Q: What does DFT (PBEsol) give for GeO$_{5}$Sc$_{2}$ (space group C2/c) (+2% strain along [010], no Poisson relaxation) (remark: without LO-TO splitting)?
A: The highest-frequency Γ mode without LO–TO splitting is 800 cm⁻¹.

Q: What does AM05 give for CrSb$_{2}$Ti$_{6}$ (space group Amm2)?
A: The average DOS within approximately ±0.2 eV of the Fermi level is 1.093 states/eV per atom.

Task: estimate the r2SCAN meta-GGA result for Ag$_{4}$MgTi (space group Cmmm) (under uniaxial strain of +0.75% in the [100] direction).
Answer: unit cell dimension a 4.842 Å, lattice constant b 8.813 Å, c 4.832 Å, volumetric mass density 8.112 g/cm3, mean distance to the closest neighbouring atom 2.816 Å and minimum first-shell coordination distance d$_{min}$ of Ag 2.811 Å

Task: estimate the r2SCAN meta-GGA result for Al$_{2}$Nb$_{5}$W (space group P$\bar{4}$m2).
Answer: calculated band gap E$_{g}$ 0.0 eV

Q: What does AM05 give for Al$_{3}$As$_{4}$B$_{3}$Sb$_{2}$ (space group P3m1)?
A: The average volume per atom is 20 Å3/atom.

Q: What does r²SCAN+D3(BJ) give for W4Se5Te3 (space group Cm) (+1.2% uniaxial strain along [010]) (remark: doubtful)?
A: The m$_{e}$* is 0.58 m_0.

Q: What does r2SCAN meta-GGA give for Co2P2O7 (space group C2/m)?
A: The max. atomic spin moment m$_{s}$ is 2.743 Bohr magnetons.

Task: estimate the DFT-LDA result for a 2D sheet of WReSeS₃ (uniaxially strained by -2% along a shortest lattice vector).
Answer: average DOS within approximately ±0.2 eV of the Fermi level 0.454 states/eV per atom